DFT results

| Crystal | Space group | Case | Method | Remark | S (600 K, doping 1e+18 cm⁻³) [uV/K] | S (600 K, doping 1e+19 cm⁻³) [uV/K] | S (600 K, doping 1e+20 cm⁻³) [uV/K] | S (600 K, doping 1e+21 cm⁻³) [uV/K] |
|---|---|---|---|---|---|---|---|---|
| YCuOSe | P4/nmm | holes | r2SCAN+SOC | - | 684 | 486 | 294 | 127 |
| KAlH4P4O14 | P-1 | holes | r2SCAN+SOC | - | 786 | 588 | 389 | 187 |
| strontium pyroniobate | C2/m | holes | HSE06+SOC | - | 738 | 540 | 345 | 171 |
| BaZnCr2O8 | R-3 | CB electrons | r2SCAN+SOC | The electrons are so heavy that they may hop rather than move in bands, which the calculation assumes | -817 | -618 | -420 | -221 |